Calculations on TaV4Ga3 (100) (space group Immm) (d_slab = 8.5 Å) with hybrid DFT (HSE06) yield a density of states within about 0.2 eV of the Fermi level of 0.415 states/eV per atom.

Calculations on TiV5 (space group C2/m) with hybrid DFT (HSE06) yield a density of states within about 0.2 eV of the Fermi level of 1.205 states/eV per atom.

With DFT-PBEsol, we obtain for SrRhAs (11-20) (space group P63/mmc) (d_slab = 6.2 Å) a density of states within about 0.2 eV of the Fermi level of 0.669 states/eV per atom.

With DFT-PBEsol, we obtain for CrMoAs2 (010) (space group Pmc21) (d_slab = 12.5 Å) a density of states within about 0.2 eV of the Fermi level of 0.923 states/eV per atom.

With optPBE-vdW, we obtain for the (110) surface of Co2PtCu2 (space group Immm) (4.2 Å film) a density of states within about 0.2 eV of the Fermi level of 0.963 states/eV per atom, a spin polarisation near the Fermi level of -62.06 % and a largest spin moment on one atom of 1.773 μB.

With DFT (r2SCAN), we obtain for the (110) surface of TaPt (space group Pmma) (8.7 Å film) a density of states within about 0.2 eV of the Fermi level of 0.674 states/eV per atom.

With DFT (r2SCAN), we obtain for TiMn2Ga3 (space group Cmmm) a density of states within about 0.2 eV of the Fermi level of 0.509 states/eV per atom, a spin polarisation near the Fermi level of -22.62 % and a largest spin moment on one atom of 3.497 μB.

Calculations on a (10-10) surface slab of CaZnPb (thickness of about 12 Å, with substitution of the outermost Zn by Ga) with DFT-PBEsol yield a density of states within about 0.2 eV of the Fermi level of 0.569 states/eV per atom.

With hybrid DFT (HSE06), we obtain for Mg4Pd3Au (11-20) (space group R-3m) (d_slab = 9.0 Å) a density of states within about 0.2 eV of the Fermi level of 0.312 states/eV per atom.

Calculations on the (100) surface of W3MoC4 (space group Imm2) (7.2 Å film) with DFT (r2SCAN) (remark: doubtful) yield a density of states within about 0.2 eV of the Fermi level of 0.338 states/eV per atom.

With r²SCAN-L, we obtain for YPdAuIn (space group F-43m) a density of states within about 0.2 eV of the Fermi level of 0.522 states/eV per atom and a mean Fermi velocity of 6.791 10⁵ m/s.

Calculations on Ca3RhGa3Ge2 (10-10) (space group P-62m) (d_slab = 11.9 Å) with hybrid DFT (HSE06) yield a density of states within about 0.2 eV of the Fermi level of 0.449 states/eV per atom.

With DFT (LDA), we obtain for CaRhZn (010) (space group Pnma) (d_slab = 6.6 Å) a density of states within about 0.2 eV of the Fermi level of 0.491 states/eV per atom.

With r²SCAN+SOC, we obtain for the (100) surface of LaAg4Al2 (space group I4/mmm) (10.4 Å film) (remark: doubtful) a density of states within about 0.2 eV of the Fermi level of 0.492 states/eV per atom.

Calculations on a (100) surface slab of Sc2Pt2Ga (about 8 Å thick, orientation given in the ordered crystal's axes, with tin in place of the outermost gallium) with optB88-vdW yield a density of states within about 0.2 eV of the Fermi level of 0.594 states/eV per atom.

With hybrid DFT (HSE06), we obtain for NiCuAl2 (110) (space group Fm-3m) (d_slab = 4.1 Å) (remark: doubtful) a density of states within about 0.2 eV of the Fermi level of 0.218 states/eV per atom.

With AM05, we obtain for Pt2PdGe4 (space group R-3m) a density of states within about 0.2 eV of the Fermi level of 0.341 states/eV per atom.

With r²SCAN+SOC, we obtain for MgPd5Ag4 (space group P4/mmm) a density of states within about 0.2 eV of the Fermi level of 0.249 states/eV per atom.

With PBEsol+SOC, we obtain for D022 VPd3 (remark: not the ground state) a density of states within about 0.2 eV of the Fermi level of 0.836 states/eV per atom, a largest spin moment on one atom of 0.356 μB and a largest orbital moment on one atom, in size of 0.007 μB.

With DFT-PBEsol, we obtain for L12 Fe3Ge (111) (d_slab = 8.3 Å) a density of states within about 0.2 eV of the Fermi level of 0.689 states/eV per atom, a spin polarisation near the Fermi level of -48.74 % and a largest spin moment on one atom of 2.263 μB.

Calculations on ScPtAgIn (space group F-43m) with r²SCAN+SOC yield a density of states within about 0.2 eV of the Fermi level of 0.467 states/eV per atom and a mean Fermi velocity of 5.667 10⁵ m/s.

Calculations on Zr2CoSi (010) (space group Pmc21) (d_slab = 15.9 Å) with optB88-vdW yield a density of states within about 0.2 eV of the Fermi level of 1.081 states/eV per atom.

With HISS, we obtain for MgY5Sc4 (110) (space group P4/mmm) (d_slab = 9.7 Å) a density of states within about 0.2 eV of the Fermi level of 1.437 states/eV per atom.

With optB86b-vdW, we obtain for the (10-10) surface of LaPtPdIn (space group P63mc) (8.0 Å film) a density of states within about 0.2 eV of the Fermi level of 0.569 states/eV per atom.